{"compound": "ordered Hf₀.₅Zr₀.₅O₂", "space_group": "Pc", "system": "La-Si pair (LaZr–SiHf), polar orthorhombic phase, Hf and Zr in alternate (001) planes, charge -1, C1 symmetry, atom: the defect's Si, with 4 O as neighbours", "method": "DFT-r2SCAN", "largest eigenvalue of the on-site force-constant matrix (all other atoms held fixed) [eV/Å²]": 37.0, "second-largest eigenvalue of the single-atom Hessian (all other atoms frozen) [eV/Å²]": 34.6, "on-site force constant along the softest direction (all other atoms fixed) [eV/Å²]": 29.4}
{"compound": "*MoO₂Br₂ → *MoOBr₂ + *O on Mo₅Si₃(110) (Si-terminated)", "method": "optB88-vdW//rev-vdW-DF2", "remark": "this method puts whole depositions too far uphill", "ΔE_r (each adsorbed species calculated separately) [eV]": -1.04}
{"compound": "amorphous Ga-Zn oxide (Ga:Zn = 5:1)", "system": "O atom (bonded to 3 Ga; 2.77 Å from the defect) at interstitial H (charge -1; as a hydroxyl; nearest metals Ga at 2.4 Å, Ga at 2.5 Å, Ga at 2.9 Å, Ga at 3.0 Å and Ga at 3.2 Å)", "method": "HSE06 on r²SCAN geometries", "remark": "such values missed their lab check; a learned potential made the glass; metals trap two of the electrons; includes a lasting rearrangement of the glass", "C_Q (e²qQ/h) of ¹⁷O [MHz]": 5.26}
{"compound": "the reaction CF3C(O)2CHC(CF3)O* → CF3C(O)2CC(CF3)O* + H* on Ir(100)", "method": "harmonic transition-state theory on RPBE//rev-vdW-DF2", "200 °C forward rate constant, log10(k/s⁻¹)": 8.1, "300 °C forward rate constant, log10(k/s⁻¹)": 8.9, "400 °C forward rate constant, log10(k/s⁻¹)": 9.6, "log10 of the reverse reaction rate per site in s⁻¹ at unit coverages and 300 °C": 6.2}
{"compound": "Ag_6/β-Si₃N₄(10-10), NH₂ density 4.5 nm⁻², NH density 4.5 nm⁻²", "system": "lowest total energy among the structures sampled, no cluster-surface reaction", "method": "rev-vdW-DF2", "remark": "the same calculation in r2SCAN+rVV10 missed its lab check; may include a change of the surface itself", "binding energy per atom relative to isolated adatoms (positive = bound) [eV]": 1.23, "E_detach (one atom to an isolated adatom) [eV]": 1.56, "formation energy per atom with respect to bulk metal [eV]": 1.00, "E_bind per atom, free-atom reference (positive = stable) [eV]": 1.77, "energy cost of dividing into two surface-bound clusters with 4 and 2 atoms [eV]": 0.20, "energy cost of dividing into two surface-bound clusters with 3 and 3 atoms [eV]": 1.05}
{"compound": "boron nitride", "space_group": "F-43m", "system": "S-vacancy pair (SN–VN), charge +1, spin 1/2, about Cs symmetry, nucleus: B with 4 N at 1.55 to 1.57 Å, 2.45 Å from the atom with the most spin, mean of 2 alike", "method": "r²SCAN on HSE06 geometries", "remark": "a lower, rearranged state exists", "boron-11 quadrupole coupling constant (QCC) [MHz]": 0.27, "N↑ − N↓ in the atom's Voronoi cell [electrons]": 0.009}
{"compound": "rutile SnO2", "space_group": "P42/mnm", "system": "Ni on Sn's site, charge +1, spin 1/2, about C2v symmetry, nucleus: Sn with 6 O at 2.05 to 2.09 Å, 3.63 Å from the atom with the most spin, mean of 2 alike", "method": "DFT-HSE06", "remark": "the isotropic part lacks core polarization", "A(¹¹⁹Sn) principal value (smallest in magnitude) [MHz]": 22.5, "intermediate-magnitude principal value of the ¹¹⁹Sn hyperfine tensor [MHz]": 23.4, "principal ¹¹⁹Sn hyperfine coupling constant of largest magnitude [MHz]": 24.1}
{"compound": "zinc monoselenide", "space_group": "F-43m", "system": "Se vacancy at the Zn-core 30° Shockley partial, Burgers vector 1/6⟨112⟩, line along ⟨110⟩, glide plane (111), core structure: glide set, unreconstructed, one defect per 16.0 Å of line", "method": "HSE06 on r²SCAN geometries", "remark": "the same calculation in r2SCAN missed its lab check in Si", "binding energy to the dislocation (positive = attractive) at a Fermi level 0.62 eV above the VBM [eV]": -0.48, "binding energy to the dislocation (positive = attractive) at a Fermi level 2 eV above the VBM [eV]": 1.59}